Calculated properties

Task: estimate the DFT (r2SCAN) result for orthorhombic SrPbHf₂S₆ in Imm2.
Answer: mean high-frequency relative permittivity 8.525 and directionally averaged long-wavelength refractive index 2.920

Task: estimate the hybrid DFT (HSE06) result for monoclinic Rb₂AuAgTe₂ in C2/m (using the Rb₂AuAgSe₂ cell parameters).
Answer: calculated Eg (direct) 2.097 eV